Computed values

α-cristobalite SiO₂(101) with a surface Cl concentration of 4.9 × 10¹⁴ atoms/cm², etch step (*O)3SiCl + HF(g) + NH3(g) → (*O)3SiF + HCl(g) + NH3(g) (HF replacing Cl, with NH3 as the proton's relay), 1.63 nm² slab model by HSE06-D3(BJ)//r2SCAN+rVV10 with a CCSD(T) cluster correction (remark: not checked against measurements) -> coadsorption energy E_coads of both reactant molecules (negative = bound) -0.82 eV, ΣE(isolated products) − ΣE(isolated reactants) -0.53 eV
slab of Si(111) in which every first-layer atom is bonded to one CH₃, etch step (*Si)3Si(CH3) + HF(g) + HF(g) → (*Si)2SiF(CH3) + *SiH + HF(g) (HF breaking the Si-Si back bond, with a second HF as the proton's relay), 1.15 nm² slab model by RPBE//r2SCAN+rVV10 (remark: not checked against measurements) -> coadsorption energy E_coads of both reactant molecules (negative = bound) -0.15 eV, ΣE(isolated products) − ΣE(isolated reactants) 0.78 eV, reaction energy E_rxn (separated reactants to separated products, best of the sites sampled) 0.71 eV, energy of reaction from infinitely separated reactants to surface-bound products prior to desorption 0.74 eV
β-Si3N4(0001) with 6.0 NH2 and 6.0 NH per nm², etch step (*N)2SiF2 + HF(g) + MeOH(g) → (*N)SiF3 + *NH + CH3OH(g) (HF breaking the Si-N back bond, with MeOH as the proton's relay; once the site has reacted with 1 HF; the site also has a dative bond to *NH2), 1.50 nm² cell by RPBE//r2SCAN+rVV10 (remark: not checked against measurements; a lower adsorbed state, with the proton already passed, may exist) -> coadsorption energy E_coads of both reactant molecules (negative = bound) -0.69 eV
OH/H-terminated Si₀.₅Ge₀.₅(100) (OH on Si and H on Ge in each dimer, alternating sides of the row), etch step (*Ge)(*GeH)(*Si)Si(OH) + HF(g) + H2O(g) → (*Ge)(*GeH)(*Si)SiF + H2O(g) + H2O(g) (HF replacing OH, with H2O as the proton's relay), Si site with initial bond lengths Si–O 1.66 Å, Si–Si 2.36 Å, Si–Ge 2.40 and 2.47 Å, cleavage of the 1.66 Å bond, 1.22 nm² surface cell by HSE06-D3(BJ)//r2SCAN+rVV10 (remark: not checked against measurements; one random arrangement of the alloy) -> coadsorption energy E_coads of both reactant molecules (negative = bound) -1.22 eV, ΣE(isolated products) − ΣE(isolated reactants) -0.36 eV, energy of reaction from infinitely separated reactants to surface-bound products prior to desorption -1.07 eV, energy change on desorption of both gaseous product molecules 0.71 eV
H-terminated Ge(100)-(2×1) (one H per dimer atom), etch step (*Ge)2(*GeH)GeF + HF(g) + H2O(g) → (*Ge)2GeF2 + *GeH2 + H2O(g) (HF breaking the Ge-Ge dimer bond, with H2O as the proton's relay), 1.28 nm² slab model by r2SCAN+rVV10 (remark: not checked against measurements) -> coadsorption energy E_coads of both reactant molecules (negative = bound) -0.99 eV, ΣE(isolated products) − ΣE(isolated reactants) -0.67 eV, energy of reaction from infinitely separated reactants to surface-bound products prior to desorption -1.02 eV, energy required to desorb the volatile reaction product 0.36 eV